Simulation summary

LaKTe2 [R-3m, rhombohedral], vacancy on the potassium sublattice / r²SCAN+rVV10 with HSE06 band edges (remark: further charges may be stable) / unpaired electrons (charge 0): 1 / unpaired electrons (charge -1): 0.00
stannite-type HgCu2GeS4, substitutional nitrogen on the sulfur site / r²SCAN with HSE06 band edges / unpaired electrons (charge 0): 1 / unpaired electrons (charge -1): 0.00
Ca3SbBO3 [P63/mmc, hexagonal], antimony antisite on the oxygen site / r²SCAN with HSE06 band edges (remark: further charges may be stable) / unpaired electrons (charge +2): 1 / unpaired electrons (charge +1): 0.00 / unpaired electrons (charge -1): 0.00
wakefieldite (VYO4), yttrium self-interstitial / r²SCAN with HSE06 band edges (remark: further charges may be stable) / unpaired electrons (charge +3): 0.00 / unpaired electrons (charge +2): 1
Th2O9P2 [Cmce, orthorhombic], substitutional zirconium on the thorium site / r²SCAN with HSE06 band edges / unpaired electrons (charge 0): 0.00 / unpaired electrons (charge -1): 1
Bi2BaB4O10 [P21/c, monoclinic], barium antisite on the bismuth site, 4e site (0.27, 0.65, 0.63) / r²SCAN with HSE06 band edges (remark: further charges may be stable) / unpaired electrons (charge 0): 1 / unpaired electrons (charge -1): 0.00
delafossite RhAgO2, substitutional nitrogen on the oxygen site / r²SCAN with HSE06 band edges (remark: further charges may be stable) / unpaired electrons (charge 0): 1 / unpaired electrons (charge -1): 0.00
BeCdS2 [I-42d, tetragonal], sulfur antisite on the cadmium site / r²SCAN with HSE06 band edges / unpaired electrons (charge +3): 1 / unpaired electrons (charge +2): 0.00 / unpaired electrons (charge +1): 1 / unpaired electrons (charge 0): 0.00 / unpaired electrons (charge -1): 1 / unpaired electrons (charge -2): 0.00
Mg3TeSe2 [Cc], interstitial Se / r²SCAN+rVV10 with HSE06 band edges / unpaired electrons (charge +2): 0.00 / unpaired electrons (charge +1): 1 / unpaired electrons (charge 0): 0.00 / unpaired electrons (charge -2): 0.00
HgAg2SiS4 [Pmn21, orthorhombic], sulfur antisite on the silicon site / r²SCAN with HSE06 band edges / unpaired electrons (charge +2): 0.00 / unpaired electrons (charge +1): 1 / unpaired electrons (charge 0): 0.00 / unpaired electrons (charge -2): 0.00
ZnMg4O5 [C2/m, monoclinic], substitutional lithium on the magnesium site, on the 4i (0.2, 0, 0.8) site / r²SCAN with HSE06 band edges (remark: further charges may be stable) / unpaired electrons (charge 0): 1 / unpaired electrons (charge -1): 0.00
ZnCdGe2P4 [I-4, tetragonal], germanium antisite on the zinc site / r²SCAN with HSE06 band edges / unpaired electrons (charge +2): 0.00 / unpaired electrons (charge +1): 1 / unpaired electrons (charge 0): 0.00
HfInCuS4 [Imma, orthorhombic], substitutional niobium on the hafnium site / r²SCAN with HSE06 band edges / unpaired electrons (charge +1): 0.00 / unpaired electrons (charge 0): 1 / unpaired electrons (charge -1): 2
KNb3O8 [Cmcm], Ba on K's site / r²SCAN with HSE06 band edges (remark: further charges may be stable) / unpaired electrons (charge +1): 0.00 / unpaired electrons (charge 0): 1
Al3YN4 [Cm, monoclinic], nickel interstitial / r²SCAN with HSE06 band edges (remark: further charges may be stable) / unpaired electrons (charge +3): 1 / unpaired electrons (charge +2): 2 / unpaired electrons (charge +1): 1 / unpaired electrons (charge 0): 0.00
Y3Cu3Sb4 [I-43d], C on Sb's site / r²SCAN with HSE06 band edges / unpaired electrons (charge 0): 1 / unpaired electrons (charge -1): 0.00
Ge, cobalt on a lattice site / r²SCAN with HSE06 band edges (remark: further charges may be stable) / unpaired electrons (charge 0): 1 / unpaired electrons (charge -1): 2
Mo2YSbO9 [C2/c, monoclinic], substitutional nitrogen on the oxygen site, Wyckoff position 8f (0.19, 0.41, 0.92) / r²SCAN with HSE06 band edges / unpaired electrons (charge +1): 0.00 / unpaired electrons (charge 0): 1 / unpaired electrons (charge -1): 0.00
Fe3Al2Si3 [P-1], Sb on Si's site, site 2i at 0.46 0.59 0.65 / r²SCAN with HSE06 band edges / unpaired electrons (charge +1): 0.00 / unpaired electrons (charge 0): 1
GaMg2AgS4 [I-42m, tetragonal], gallium antisite on the magnesium site / r²SCAN with HSE06 band edges / unpaired electrons (charge +1): 0.00 / unpaired electrons (charge 0): 1 / unpaired electrons (charge -1): 0.00
AlGa2N3 [Imm2, orthorhombic], nitrogen self-interstitial / r²SCAN with HSE06 band edges / unpaired electrons (charge +2): 1 / unpaired electrons (charge +1): 2 / unpaired electrons (charge 0): 1 / unpaired electrons (charge -1): 0.00
W2Ba3O9 [R-3c, rhombohedral], vacancy on the tungsten sublattice / r²SCAN with HSE06 band edges (remark: further charges may be stable) / unpaired electrons (charge -2): 0.00 / unpaired electrons (charge -3): 1 / unpaired electrons (charge -4): 0.00 / unpaired electrons (charge -6): 0.00
CuAsO4 [C2/m, monoclinic], oxygen self-interstitial / r²SCAN+rVV10 with HSE06 band edges / unpaired electrons (charge +1): 1 / unpaired electrons (charge 0): 0.00
V2CaO6 [C2/m, monoclinic], vacancy on the oxygen sublattice, on the 4i (0.09, 0, 0.73) site / r²SCAN with HSE06 band edges (remark: further charges may be stable) / unpaired electrons (charge +2): 0.00 / unpaired electrons (charge +1): 1 / unpaired electrons (charge 0): 0.00